Calculated properties

ScW₄B [No. 59]; r²SCAN; computed bandgap energy: 0.00 eV